Pm(SeO3)F [P21/m, No. 11] by r2SCAN meta-GGA -> distance to the next valence band 0.00 eV
Rb3SiH7 [P4/mbm, No. 127] by r2SCAN meta-GGA -> distance to the next valence band 0.05 eV
Cs2Rb2Sb2O5 [Cm] by r2SCAN+rVV10 -> distance to the next valence band 0.38 eV
Cs3CdGe2Br9 [P-3m1] by r2SCAN+rVV10 -> distance to the next valence band 1.04 eV
TlPbSeI [R3m, No. 160] by r2SCAN+rVV10 -> distance to the next valence band 1.41 eV
Sr2AgP [R-3m, No. 166] by r2SCAN+rVV10 -> distance to the next valence band 0.00 eV
NaSn2SbCl8 [P2/m, No. 10] by r2SCAN+rVV10 -> distance to the next valence band 0.89 eV
YSiS3 [P21/c] by r2SCAN meta-GGA -> distance to the next valence band 0.23 eV